[optB88-vdW//rev-vdW-DF2] surface reaction CH3CH2I_ads → CH2CH2I_ads + H_ads on Mo(110) with 5.3 × 10¹⁴ cm⁻² of preadsorbed I, periodic surface cell of 1.12 square nanometres (remark: not checked against measurements; the layer rearranges into a higher form than its reference, and a lower one may exist): surface reaction energy ΔE, each adsorbate in its own cell = 0.45 eV
[r2SCAN meta-GGA] additional tin atom in the amorphous Ta2O5 matrix, charge q = +3, EF − E_VBM = Eg/2, mean of the per-cell minimum-energy sites (remark: not checked against measurements; a learned potential made the glass; the glass settled further in some cells): formation energy in the Sn-rich limit (bulk Sn reference) = -0.40 eV, solution energy relative to a free tin atom = -3.53 eV